Computed values

formula  case  functional  remark  lattice parameter fixed to that of the isolated monolayer at the same strain [angstrom]  change in the electrostatic potential offset (upper vacuum plateau minus lower) [mV]  switchable 2D polarization (half the absolute change in out-of-plane dipole moment per unit area) [pC/m]  activation energy for interlayer sliding [meV per unit cell]  barrier height per unit area along the sliding path [meV/Å²]  maximum shear stress along the interlayer sliding path [MPa]
parallel WSi2N4 bilayer with the top layer sliding from AbBcBbA BcCaCcB to AbBcBbA CaAbAaC stacking  +4% equibiaxial strain, bottom-up stacking notation, uppercase anions  DFT-LDA  not checked against measurements  3.000  -469.0  2.077  15.39  1.974  577